DFT results

Compound  Symmetry  Method  Remark  Result
La-Y-Co compound La2YCo  Pnma  r²SCAN  the magnetic order is undecided  total magnetic moment per atom 0.00 μB per atom
calcium manganese oxide Ca3MnO4  R-3m  r²SCAN  -  atomic volume 12.9 Å^3/atom